{"compound": "D022 NbAl3", "method": "MS-B86bl", "average DOS within approximately ±0.4 eV of the Fermi level [states/eV per atom]": 0.169}